First-principles data

surface reaction cyclo[C(CH<sub>2</sub>CH<sub>3</sub>)(SiI)CHCHCHCH](ads) → cyclo[C(CH<sub>2</sub>CH<sub>3</sub>)(Si)CHCHCHCH](ads) + I(ads) on NiSi(111) with mixed Ni/Si termination | optB88-vdW//rev-vdW-DF2 (remark: the same calculation in rev-vdW-DF2 missed its lab check; the saddle has no imaginary mode on a rigid slab; the surface itself rearranges; the barrier may be too low, as DFT didn't follow the whole path) | transition-state energy relative to the adsorbed reactant: 0.24 eV